{"compound": "trigonal TaTi2SiC4", "space_group": "P3m1, no. 156", "system": "uniaxial ε_[0001] = -2.4%, ε⊥ = 0", "method": "r2SCAN", "average nearest-neighbor distance ⟨dNN⟩ [angstrom]": 1.964, "minimum distance from Si to its nearest neighbors [angstrom]": 1.858, "longest center-to-vertex distance in the Si coordination polyhedron [angstrom]": 1.985}
{"compound": "trigonal SrAl2Si2O8", "space_group": "P-3, no. 147", "system": "cell parameters taken from BaAl2Si2O8", "method": "HSE06", "average nearest-neighbor distance ⟨dNN⟩ [angstrom]": 1.725, "average distance from the Sr site to its 6 nearest neighbors [angstrom]": 2.741}
{"compound": "monoclinic Y2BiSbSe6", "space_group": "Pm, no. 6", "system": "cell parameters taken from Y2BiSbS6", "method": "r2SCAN", "average nearest-neighbor distance ⟨dNN⟩ [angstrom]": 2.725, "d_avg (Se site to first-shell neighbours) [angstrom]": 2.828}
{"compound": "RbTe", "space_group": "Pbam", "system": "on the lattice of CsTe", "method": "r2SCAN", "average nearest-neighbor distance ⟨dNN⟩ [angstrom]": 3.307, "average distance from the Rb site to its 11 nearest neighbors [angstrom]": 4.017}
{"compound": "rhombohedral Mg4CdS5", "space_group": "R3m, no. 160", "system": "cell parameters taken from Mg4CdSe5", "method": "r2SCAN", "average nearest-neighbor distance ⟨dNN⟩ [angstrom]": 2.578, "average distance from the S site to its 4 nearest neighbors [angstrom]": 2.592}
{"compound": "orthorhombic Sc2Se2Te", "space_group": "Immm, no. 71", "system": "+1.5% equibiaxial strain in (100), other strain components zero", "method": "r2SCAN", "average nearest-neighbor distance ⟨dNN⟩ [angstrom]": 2.745, "minimum distance from Se to its nearest neighbors [angstrom]": 2.699, "longest center-to-vertex distance in the Se coordination polyhedron [angstrom]": 2.745}
{"compound": "orthorhombic BaMoO4", "space_group": "Cmcm, no. 63", "method": "PBEsol", "average nearest-neighbor distance ⟨dNN⟩ [angstrom]": 1.919, "a [angstrom]": 7.906, "unit cell dimension b [angstrom]": 7.060, "unit cell dimension c [angstrom]": 8.015, "average distance from the Ba site to its 8 nearest neighbors [angstrom]": 2.765}
{"compound": "tetragonal NiPtCu8", "space_group": "P4/m, no. 83", "system": "+1.6% equibiaxial strain in (001), other strain components zero", "method": "r2SCAN", "average nearest-neighbor distance ⟨dNN⟩ [angstrom]": 2.537, "minimum distance from Pt to its nearest neighbors [angstrom]": 2.616, "longest center-to-vertex distance in the Pt coordination polyhedron [angstrom]": 2.627}